DFT results

C₁₇H₁₅N₂O₂ (Cc)
functional: HSE06
calculated minimum direct band gap: 2.82 eV

Tl₂CdCl₂F₂ (I4/mmm)
functional: HSE06
calculated minimum direct band gap: 4.42 eV
calculated Eg (with SOC): 3.64 eV
calculated minimum vertical band gap in the presence of SOC: 4.22 eV

potassium sodium yttrium chloride KNa₂YCl₆ (R3)
functional: HSE06
calculated minimum direct band gap: 6.84 eV
calculated Eg (with SOC): 6.81 eV

Ra2LuIrO6 (Fm-3m)
functional: HSE06
calculated minimum direct band gap: 1.13 eV

C₁₀H₁₀O₄ (P2₁/c)
functional: r²SCAN+rVV10
calculated minimum direct band gap: 4.55 eV

FeC2O4·2H2O (C2/c)
functional: r²SCAN+U+rVV10
calculated minimum direct band gap: 2.03 eV

cesium potassium silver bromide CsKAgBr₃ (P2₁/m)
functional: HSE06
calculated minimum direct band gap: 3.88 eV
calculated Eg (with SOC): 3.79 eV

ordered Rb₂Sn₀.₅Ge₀.₅Se₃ (P1)
functional: HSE06
calculated minimum direct band gap: 2.80 eV
calculated Eg (with SOC): 2.70 eV
calculated minimum vertical band gap in the presence of SOC: 2.77 eV

cesium niobium hydride Cs₃NbH₈ (Cm)
functional: HSE06
calculated minimum direct band gap: 3.64 eV
calculated Eg (with SOC): 3.63 eV

calcium beryllium arsenide CaBe₂As₂ (P3̄m1)
functional: GW (G0W0 from r²SCAN)
calculated minimum direct band gap: 2.63 eV
quasiparticle weight at the valence band maximum: 0.79
Z_CBM: 0.79
calculated Eg (with SOC): 1.61 eV
calculated minimum vertical band gap in the presence of SOC: 2.52 eV

Co₃TeO₆ (C2/c)
functional: HSE06
calculated minimum direct band gap: 2.78 eV
calculated Eg (with SOC): 2.78 eV

cesium hafnium sulfide Cs₂HfS₃ (Cmcm)
functional: HSE06
calculated minimum direct band gap: 2.93 eV
calculated Eg (with SOC): 2.92 eV
calculated minimum vertical band gap in the presence of SOC: 2.92 eV